{"formula": "tetragonal SmRu₂Si₂", "sg": "P4/nmm", "xc": "r2SCAN", "formation energy per atom [eV/atom]": -0.82}